A 2D form of PbZnSe2 (R3m) (2L) was studied in PBE+D3(BJ), where its computed band gap equals 0.94 eV.